Computed values

rev-vdW-DF2 run on TiTa6W (Pm-3) finished: near-Fermi-level density of states (DOS, window half-width ≈ 0.4 eV) = 1.038 states/eV per atom
HSE06+D3(BJ) run on ordered HfS0.25SeTe0.75 (P1), neutral vacancy on the Se sublattice (VSe) (site 2 of 4), 24-atom simulation cell finished: near-Fermi-level density of states (DOS, window half-width ≈ 0.4 eV) = 0.224 states/eV per atom
optB88-vdW run on Hf3TaFe4 (P4/mmm), neutral vacancy on the Hf sublattice (VHf) (site 2 of 2), 32-atom simulation cell finished: near-Fermi-level density of states (DOS, window half-width ≈ 0.4 eV) = 0.714 states/eV per atom, spin polarization around the Fermi energy = 12.01 %, total spin moment per cell = 1.197 μ_B, largest atomic spin magnetic moment = 0.513 μ_B
PBEsol+SOC run on delta-Pd2Al3, Ga at the Pd position (GaPd), sublattice concentration 1/12 finished: near-Fermi-level density of states (DOS, window half-width ≈ 0.4 eV) = 0.220 states/eV per atom
r2SCAN+SOC run on Zr10IrSb5 (C2), Ta at the Zr position (TaZr) (site 4 of 6), sublattice concentration 1/20 finished: near-Fermi-level density of states (DOS, window half-width ≈ 0.4 eV) = 0.705 states/eV per atom
HSE12s run on Cr3Si-type Nb3Pt, W at the Pt position (WPt), sublattice concentration 1/8 finished: near-Fermi-level density of states (DOS, window half-width ≈ 0.4 eV) = 0.774 states/eV per atom
r²SCAN run on ScTi3Fe8 (R3m), Mn at the Fe position (MnFe) (site 1 of 4), sublattice concentration 1/24 (remark: doubtful) finished: near-Fermi-level density of states (DOS, window half-width ≈ 0.4 eV) = 0.548 states/eV per atom, spin polarization around the Fermi energy = -10.51 %, total spin moment per cell = 40.72 μ_B, largest atomic spin magnetic moment = 2.874 μ_B
optB88-vdW run on CoNiCu2 (P3m1), Pd at the Co position (PdCo), Pd doping level: 25% finished: near-Fermi-level density of states (DOS, window half-width ≈ 0.4 eV) = 0.885 states/eV per atom, spin polarization around the Fermi energy = -53.08 %, total spin moment per cell = 6.415 μ_B, largest atomic spin magnetic moment = 1.555 μ_B
SOGGA run on AuIn2 (Fm-3m), Sr at the In position (SrIn), sublattice concentration 1/16 finished: near-Fermi-level density of states (DOS, window half-width ≈ 0.4 eV) = 0.335 states/eV per atom
r²SCAN run on In6Al7 (R-3m), Hg at the In position (HgIn) (16-fold site), sublattice concentration 1/24 (remark: doubtful) finished: near-Fermi-level density of states (DOS, window half-width ≈ 0.4 eV) = 0.382 states/eV per atom
vdW-DF3-opt1 run on CaCu2AsSb (P3m1) finished: near-Fermi-level density of states (DOS, window half-width ≈ 0.4 eV) = 0.478 states/eV per atom
HSE run on Sc4Ir2Pt (R-3m), neutral vacancy on the Ir sublattice (VIr), 28-atom simulation cell finished: near-Fermi-level density of states (DOS, window half-width ≈ 0.4 eV) = 0.419 states/eV per atom